Simulation summary

Nd₄NiGa₁₂ (Im-3m) / GGA-PBE / E_f: -0.57 eV/atom
FeTaO₄ (C2/m) / LAK (remark: doubtful: it includes the strain energy of another functional's geometry) / E_f: -2.66 eV/atom
Hf₂TiC₃ (Immm) / PET-OMAD-S (machine-learned potential) / E_f: -0.94 eV/atom
ScGe₂TaO₆ (P4/mmm) / SevenNet-l3i5 (machine-learned potential) / E_f: -1.99 eV/atom
BaNiSTe (Pmm2) / WC / E_f: -1.04 eV/atom
InGa₂AlO₆ (R3) / MACE-MPA-0+D3(BJ) (machine-learned potential) / E_f: -2.27 eV/atom
VMoO5 (I4mm) / revTPSS (remark: doubtful: it includes the strain energy of another functional's geometry) / E_f: -1.87 eV/atom
SbTe3 (R3m) / PET-OMat-S (machine-learned potential) / E_f: 0.07 eV/atom
HNiS₂ (Cmcm) / PET-OMat-S (machine-learned potential) / E_f: -0.19 eV/atom
TiNiSi2 (P4/mmm) / GGA-PBEsol / E_f: -0.60 eV/atom
NbMoSSe₃ (P3m1) / GGA-PBEsol (remark: doubtful: it includes the strain energy of another functional's geometry) / E_f: -0.83 eV/atom
Ru₂CuAl₆ (C2/m) / GGA-PBE / E_f: -0.46 eV/atom
Ge₇Si (Pmn2₁) / PET-OMAD-S (machine-learned potential) / E_f: 0.01 eV/atom
NiFe (P4/nmm), started as P4/nmm / PET-OMat-S (machine-learned potential) / E_f: -0.02 eV/atom
CrMnP₂ (P-3m1) / SCAN (remark: doubtful: it includes the strain energy of another functional's geometry) / E_f: -0.41 eV/atom
Ag2CuAl (C2/c) / r²SCAN / E_f: -0.03 eV/atom